Calculated properties

We ran ωB97X-D3(BJ) on the gas-phase ligand exchange PtH(MeCp)(CH3)2 + BH3 → PtH2(MeCp)(CH3) + BH2CH3 and found that its length of the newly formed Pt–H bond in the first product is 1.55 Å, its Mayer's bond order for the new platinum-hydrogen bond in the first-listed product is 0.87, its Hirshfeld partial charge on the Pt atom of the first product is 0.34 e, its new B–C bond length in the second product is 1.56 Å, its Mayer's bond order for the new boron-carbon bond in the second-listed product is 1.16 and its Hirshfeld charge at the B center of the second product is 0.18 e. When gaseous PtHMe(cod) (name: (1,5-cyclooctadiene)hydrido(methyl)platinum) is calculated with ωB97X-D3(BJ), the r(Pt-H) (center to ligand) is 1.589 Å, the shortest centre–ligand Pt–C bond distance is 2.057 Å, the longest centre–ligand distance r_max(Pt–C) is 2.261 Å, the angle subtended at Pt by C and H is 85 °, the C-Pt-cod angle is 138 degrees and the H-Pt-cod angle is 138 degrees. We ran ωB97X-D3(BJ) on the gas-phase ligand exchange PtH2(MeCp)(CH3) + BH3 → PtH3(MeCp) + BH2CH3 and found that its length of the newly formed Pt–H bond in the first product is 1.55 Å, its Mayer's bond order for the new platinum-hydrogen bond in the first-listed product is 0.88, its Hirshfeld partial charge on the Pt atom of the first product is 0.25 e, its new B–C bond length in the second product is 1.56 Å, its Mayer's bond order for the new boron-carbon bond in the second-listed product is 1.16 and its Hirshfeld charge at the B center of the second product is 0.18 e.